Simulation summary

r2SCAN meta-GGA gives Cs3Ca2H7 (space group I4/mmm) an electron effective mass in the ab plane of 0.48 m0.